Simulation summary

[HSE06+D3] ordered PtS1.5Se0.5 (Cm): calculated bandgap energy = 0.97 eV